| Crystal | Space group | System | Functional | Result |
|---|---|---|---|---|
| sapphire (aluminium oxide) | - | C_O–C_O center, C1-symmetric defect with net charge +2 | r2SCAN | C–C bond length at the defect 1.252 Å; net μ_spin 0 μ_B |
| 4H-SiC | P63mc | P on C's site next to interstitial C, 4H polytype, charge +1, C1 symmetry | HSE06 at r²SCAN's lattice | C–C bond length at the defect 1.487 Å |
| monoclinic gallia | - | C_O–C_O center, charge -2, at a 3-fold site of O, Ci but nearly C2h symmetry | RPBE at r²SCAN's lattice | C–C bond length at the defect 1.568 Å |
| monoclinic hafnium dioxide | - | C_O–C_O center, C1-symmetric defect at the 3-fold O site, q = +1 | RPBE at r²SCAN's lattice | C–C bond length at the defect 1.309 Å |